Ca$_3$RuO$_6$ (space group R$\bar{3}$, #148) by r²SCAN → B$_0$ 115 GPa
TiV$_6$Ga (space group F4$_1$32, #210) by r²SCAN → B$_0$ 109 GPa
Mg$_5$VO$_6$ (space group P$\bar{3}$m1, #164) by r²SCAN → B$_0$ 170 GPa
TaNb2C3 (space group P63/mmc) by r²SCAN → B$_0$ 318 GPa